{"formula": "Mg4SeTe3", "sg": "Pmn21", "xc": "PET-OMat-S (machine-learned potential)", "max. Γ phonon freq. (computed cell) [cm^-1]": 277.3}